First-principles data

## Ga2AlAs2Sb [P3m1], Te substituting for As (site 1 of 4), 1 in 12
PET-OMAD-S (machine-learned potential) results
substitution energy: 0.2 eV

## CrAl5 [#15], manganese at the chromium position, 1 in every 6 substituted
r²SCAN results
remark: doubtful: it includes the strain energy of another functional's geometry
substitution energy: -0.2 eV

## GeS2 [#43], titanium at the germanium position (site 1 of 2), 1 in every 12 substituted
DFT-LDA results
remark: doubtful: it includes the strain energy of another functional's geometry
substitution energy: -2.2 eV

## Ir6InAl [#123], palladium at the iridium position (next to 4 In and 8 Ir), 1 in every 24 substituted
GGA-PBEsol results
substitution energy: -0.6 eV

## Mg3Si2 [#127], arsenic at the silicon position, 1 in every 16 substituted
r2SCAN+SOC results
remark: doubtful: it includes the strain energy of another functional's geometry
substitution energy: -0.8 eV

## C15 TaV2 [#227], niobium at the tantalum position, 1 in every 8 substituted
r²SCAN results
substitution energy: 0.2 eV

## Mg3Au2Ag2 [#12], calcium at the magnesium position (next to 2 Ag, 6 Au and 6 Mg), 1 in every 12 substituted
GGA-PBEsol results
substitution energy: 0.1 eV

## KCd2F5 [#71], bromine at the fluorine position (3-fold site), 1 in every 20 substituted
r2SCAN+D4 results
remark: doubtful: it includes the strain energy of another functional's geometry
substitution energy: 2.9 eV

## V2W [#227], molybdenum at the vanadium position, 1 in every 16 substituted
SCAN+rVV10 results
remark: doubtful: it includes the strain energy of another functional's geometry
substitution energy: 0.5 eV

## Zr6FeGa2 [#189], lead at the gallium position, 1 in every 6 substituted
r²SCAN results
substitution energy: 0.5 eV

## HfCrAs [P31m], Mo substituting for Cr, 1 in 9
HSE results
substitution energy: -1.1 eV

## Mg2Ag2In [#127], zinc at the indium position, 1 in every 6 substituted
r2SCAN+D3(BJ)-ATM results
remark: doubtful
substitution energy: 0.5 eV

## Ca6PdAu5 [#12], barium at the calcium position (next to 6 Au and 2 Pd), 1 in every 18 substituted
r²SCAN results
substitution energy: 0.5 eV

## Ti5Al2C3 [#166], vanadium at the aluminum position, 1 in every 8 substituted
r²SCAN results
substitution energy: 1.7 eV

## BaIr2In9 [#191], ruthenium at the iridium position, 1 in every 4 substituted
TM results
remark: doubtful: it includes the strain energy of another functional's geometry
substitution energy: 0.2 eV

## NiAs-type TiSe, iridium at the titanium position, 1 in every 18 substituted
r2SCAN+SOC results
remark: doubtful: it includes the strain energy of another functional's geometry
substitution energy: 3.1 eV